Calculations on C$_{16}$H$_{16}$BLiO$_{20}$ in I-4, no. 82 with r2SCAN+rVV10 yield a formation energy of -0.87 eV per atom. With r²SCAN, we obtain for Sr$_{2}$Pd$_{3}$Ge (strontium palladium germanide) in R-3m, no. 166 a formation energy of -0.69 eV per atom. With r2SCAN+rVV10, we obtain for SnSb$_{3}$Te$_{6}$ in Cm, no. 8 a formation energy of -0.15 eV per atom. With r²SCAN, we obtain for Ti$_{4}$CuSnN$_{2}$ (titanium copper tin nitride) in P-6m2, no. 187 a formation energy of -1.07 eV per atom. Calculations on RbCaPbF$_{7}$ (rubidium calcium lead fluoride) in Cmcm, no. 63 with r²SCAN yield a formation energy of -3.00 eV per atom. With r²SCAN, we obtain for NbVMo$_{2}$ intermetallic in P4/mmm, no. 123 a formation energy of -0.10 eV per atom. Calculations on ZnTiAs2O6 in Pm with r²SCAN yield a formation energy of -1.91 eV per atom. With r²SCAN, we obtain for CaHoCuS$_{3}$ (calcium holmium copper sulfide) in Cmcm, no. 63 a formation energy of -1.91 eV per atom.